We ran optB88-vdW on As substituting for P in Ir2P in Fm-3m (1 in 8) (remark: doubtful: it includes the strain energy of another functional's geometry) and found that its substitution energy is 1.72 eV.
We ran PET-OMat-S (machine-learned potential) on the (001) surface of CdCl2 in Pnnm (5.8 Å film) and found that its surface formation energy is 0.28 J m-2.
We ran PBE0 on a neutral oxygen monovacancy (3-fold site) in H2FeSO5 in C2/c (36-atom cell) (remark: doubtful) and found that its computed widest band gap in the vicinity of the Fermi level is 3.806 eV.
When CdAlInTe4 in I-4 is calculated with DFT (LDA), the hole effective mass (harmonic mean over directions) is 0.252 mₑ.
When a two-dimensional crystal of HfRe2S3Se3 is calculated with hybrid DFT (HSE06), the computed E_g is 0.87 eV.
When Au substituting for Pd in PdPb2 in I4/mcm (1 in 8) is calculated with DFT (PBE), the lattice constant a is 7.076 angstrom, the length of lattice vector c is 5.929 angstrom, the mean dopant–neighbour distance over the 10 closest atoms is 3.067 angstrom and the ΔV/V (per-atom volumes) is 1.421 %.
We ran DFT (PBEsol) on LaCuPt4 in Cmmm and found that its volume is 17.6 Å3/atom.
When a neutral H vacancy (next to 2 Cs and 4 Rb) in CsRb3H4 in Pm-3m (32-atom cell, from the pure elements) is calculated with MACE-MPA-0 (machine-learned potential), the defect formation enthalpy ΔH_f is 0.64 eV.
When chalcopyrite CuTlSe2(1 1 0) surface (8.3 Å film) is calculated with hybrid DFT (HSE06), the computed E_g is 0.73 eV.
We ran r2SCAN+D3(BJ) on a two-dimensional crystal of YCl in R-3m (3 layers) and found that its cleavage energy is 0.23 J m-2.
We ran DFT (PBEsol) on the (11-20) surface of CdHgZnSe3 in P3m1 (10.5 Å film) and found that its avg. NN distance r_NN is 2.513 angstrom, its separation of the film's two opposite outermost atomic planes is 9.148 angstrom and its smallest interatomic separation is 2.380 angstrom.
We ran DFT (LDA) on a sheet of 1T-VS2 in P-3m1 (4 layers) and found that its electronic density of states near the Fermi level (within about 0.2 eV) is 0.638 states/eV per atom.
When ordered Hf0.25Zr0.5Ti0.25N in P2/m (under +1.2% of biaxial strain in the (001) plane ({0001} on the underlying hexagonal axes)) is calculated with DFT (PBEsol), the lattice constant a is 5.436 angstrom, the unit-cell parameter b is 3.195 angstrom and the length of lattice vector c is 5.515 angstrom.
We ran DFT (PBE) on a neutral niobium monovacancy in NbP in I4_1md (under +1% of biaxial strain in the (001) plane, 36-atom cell, P-rich) (remark: doubtful: it includes the strain energy of another functional's geometry) and found that its defect formation enthalpy ΔH_f is 2.31 eV.
We ran HSEsol on the (11-20) surface of GaAlNP in R3m (7.1 Å film) and found that its conduction band minimum below the vacuum level is 4.18 eV.
When rhombohedral BiAlO3 is calculated with DFT (PBE), the static dielectric constant is 50.4. In the lab, BiAlO3 (R3c) shows a static permittivity of 94.2 (rhombohedral, ceramic, 298 K).
We ran r2SCAN+D3(BJ) on ThTe3 in P2_1/m and found that its enthalpy of formation is -1.15 eV atom⁻¹.
We ran DFT (PBEsol) on Mg2PCl(11-20) surface in P-6m2 (6.7 Å film) and found that its ionization energy is 4.92 eV.
We ran r2SCAN+D3(BJ) on a two-dimensional crystal of ordered AlTe0.25Se0.375S0.375 in Cm (2 layers) and found that its cleavage energy is 0.24 J m-2.
When the (11-20) surface of CoNiSi4 in R-3m (7.5 Å film) is calculated with DFT (PBE), the electronic density of states near the Fermi level (within about 0.2 eV) is 0.435 states/eV per atom.
When tetragonal SrHfO3 is calculated with DFT (PBE), the ρ is 7.508 g/cm^3, the avg. NN distance r_NN is 2.194 angstrom, the lattice constant a is 5.776 angstrom, the length of lattice vector c is 8.329 angstrom and the mean Hf–neighbor distance (6 nearest neighbors) is 2.087 angstrom. As measured, SrHfO3 (orthorhombic perovskite, Pnma) has a density of 7.6 g/cm³.
When the (11-20) surface of PbSnSSe in R3m (6.3 Å film) is calculated with WC, the ionization energy is 4.25 eV.
When the (010) surface of NbMo in Cmmm (4.6 Å film) is calculated with AM05 (remark: doubtful: it includes the strain energy of another functional's geometry), the surface formation energy is 2.83 J m-2.
When a two-dimensional crystal of WSSe in P-3m1 (3 layers) is calculated with PET-OMAD-S+D3(BJ) (machine-learned potential), the cleavage energy is 0.95 J m-2.